Computed values

We ran r2SCAN on W substituting for Ti in Mg2TiO4 [P4122] (1 in 4) and found that its lattice constant a is 5.988 Å, its lattice constant c is 8.444 Å, its mean distance from the doped site to its 6 nearest neighbours is 2.027 Å and its change in volume per atom is 1.064 %.